First-principles data

Mo5W4 (P-3m1, trigonal) by DFT-PBEsol -> softest optical mode frequency at q = 0 (negative if unstable) 119.2 cm⁻¹, e-ph resistivity at 300 K (I ∥ ab) 6.160 μΩ cm, phonon-induced electrical resistivity in the c direction at 300 K 5.984 μΩ cm, dimensionless electron–phonon coupling λ_el-ph 0.345, electronic mean free path ℓ at 300 K 13.90 nm